## RbVOBr2Cl2 (C2, monoclinic)
SOGGA results
remark: doubtful
hole effective mass (harmonic mean over directions): 3.408 m_0

## BaBi2Te4 (R-3m, rhombohedral)
vdW-DF3-opt1 results
hole effective mass (harmonic mean over directions): 0.224 m_0